{"formula": "a free-standing (100) film of 6 cation layers cut from polar orthorhombic (Pca21) ZrO2", "case": "polar axis c, with 4 H2O taken up on each face per 26 Å² cell", "xc": "r²SCAN+rVV10", "remark": "this method missed its lab check; the bare film is only metastable", "adsorption energy per H2O relative to the bare film (negative if favorable) [eV]": -1.134}